Compound	Symmetry	Functional	Heat of formation [eV per atom]
FeNi<sub>6</sub>Pt<sub>12</sub>	R-3	r²SCAN	-0.12